Simulation summary

the reaction Ni(acac)* → Ni(CH3C(O)CHC(CH2)O)* + H* on Al-terminated NiAl(100) (acac: acetylacetonate) was studied in r2SCAN+rVV10//rev-vdW-DF2 (remark: this method puts whole depositions too far uphill), where its reaction energy (each species adsorbed separately) equals -0.94 eV.

Si-H scission in the SiGe cluster model SiH2(GeH3)-H by H2O, assisted by H3PO4, in water (1 M etchant, +3 explicit H2O, direct reaction, no adduct formed) was studied in r2SCAN-D4/SMD//B3LYP-D4 (remark: this method missed its lab check), where its Gibbs energy barrier at 25 °C (largest rise from the reactants or any minimum reached first) equals 119.4 kJ/mol and its log10 of the Eyring rate per bond in s⁻¹ (25 °C, 1 mol/L of etchant) equals -8.1.

polar orthorhombic (Pca21) ZrO2 with Mg on 3.12% of the cation sites and W on 3.12% of the cation sites (zero stress, one Zr30MgWO64 special quasirandom structure (SQS)) was studied in HSE06 on r2SCAN+rVV10 geometries (remark: not checked against measurements), where its calculated band gap (counting any defect levels) equals 3.9 eV.

Within HSE06-D3(BJ) on r2SCAN+rVV10 geometries, one H2 molecule on free-standing monolayer 1H-MoS2 with two neighbouring S vacancies in the upper face (dissociative adsorption, chemisorbed) (remark: one such state, which may not be the lowest) is found to have a net spin moment of 2 μB and a calculated gap between the filled and empty levels at Γ (in a periodic sheet of 79 atoms) of 0.96 eV.

Ni substitution for Al at the coincidence-lattice interface between Al3Sc(111) and O-terminated α-quartz SiO2(0001) (A = 0.87 nm² per solute, coincidence lattice of 3:4 surface meshes, azimuthal rotation 30°, SiO2 strained by 1.7% and 1.7%) was studied in r2SCAN (remark: not checked against measurements; an idealized interface, with no sites tried inside the SiO2; the partner has distorted; a lower structure may exist; the solute relaxes over 1 Å off that site), where its segregation energy from a substitutional site in bulk Al3Sc (negative if bound) (most stable site) equals -1.32 eV.

Within HISS, S on Si's site with added H near the interface of SiO2 on Si0.75Ge0.25(001) strained to Si (depth in Si0.75Ge0.25 = 3.9 Å, relative to interface 1) (remark: one site in one model; shallow levels aren't counted) is found to have a stable charge with the Fermi level at the VBM of Si0.75Ge0.25 of 1 e and a stable charge with the Fermi level at the CBM of Si0.75Ge0.25 of 0.00 e.

tantalum trialuminide (I4/mmm, #139) (D022 structure, [111] tensile loading, all other stress components relaxed to zero) was studied in r2SCAN, where its volume change (at 1% tensile strain) equals 0.7 %, its volume change (at 2.5% tensile strain) equals 1.7 %, its volume change (at 5% tensile strain) equals 3.4 %, its volume change (at 7.5% tensile strain) equals 5.1 %, its volume change (at 10% tensile strain) equals 6.9 % and its volume change (at 12.5% tensile strain) equals 8.4 %.

Within r2SCAN, an O atom (neighbours Ga at 1.85 Å (which has 4 O), Ga at 1.90 Å (5 O), In at 2.11 Å (5 O); 2.6 Å from the defect) at an O vacancy (charge +2; the missing O was bonded to 3 Ga; nearest metals Ga at 1.8 Å, Ga at 2.1 Å, Ga at 2.8 Å, In at 3.1 Å and Ga at 3.5 Å) in amorphous indium-gallium oxide (1:2 In:Ga) (remark: not checked against measurements; a learned potential made the glass; without the cell's charged background, about 0.2 eV higher per unit of positive charge; with the core hole its sign may differ) is found to have an initial-state O 1s binding-energy shift (relative to its element's mean in the defect-free film) of 0.33 eV and an initial-state O 1s binding-energy shift (relative to the same atom without the defect) of 0.54 eV.

Within r2SCAN on HSE06 geometries, a vanadium dopant on a B site in c-boron nitride (charge 0, spin 1, about Td symmetry, nucleus: V with 4 N at 1.83 Å, part of the defect and with the most spin) is found to have a net spin on the atom (in its Voronoi cell) of 1.765 electrons.

Within r2SCAN+rVV10, the band of the Si-O stretch of OH bonded to Ga and Si (one mode per cell) at the reacting site after the step O-SiMe3* + GaMe3 → O-GaMe2* + SiMe4 (earlier: SiMe3(NMe2) binds at O-H and loses NMe2 as HNMe2) on (101)-oriented alpha-cristobalite SiO2 with 4.9 Q3 Si-OH surface sites per nm² (1.6 nm² supercell) (remark: not checked against measurements; the product may have lower forms) is found to have an infrared intensity (per cell, field normal to the surface) of 46 km/mol.

Sn-doped antipolar orthorhombic Pbca ZrO2 with 6.25% of the cation sites occupied by Sn (on a (111) polar-phase template at +2% epitaxial strain, in its own energetically favored orientation, one Zr30Sn2O64 quasirandom configuration) was studied in PBEsol (remark: not checked against measurements), where its energy relative to the polar Pca21 film equals 7.3 meV per formula unit.

A Mo atom (in ClMoO2; bonded to 2 O and Cl, and to 2 Cu of the surface) of the adsorbed product of the step MoO2Cl2 → MoO2Cl* + Cl* on bare Cu(110) (coverage 0.93 per nm²) was studied in PBEsol ΔSCF on r2SCAN+rVV10 geometries (remark: not checked against measurements; not fully relaxed in its magnetic state; the product may have lower forms; less sure for a transition metal in a compound), where its core-level Mo 3d5/2 binding-energy shift (relative to Mo bonded to 2 O and 2 Cl in gaseous MoO2Cl2, after adding the adsorbate-free surface's work function) equals -5.65 eV.